Task: estimate the r2SCAN meta-GGA result for KLiTl2O2 [No. 8] (remark: without LO-TO splitting).
Answer: highest phonon wavenumber at q = 0 (without LO–TO splitting) 443 cm-1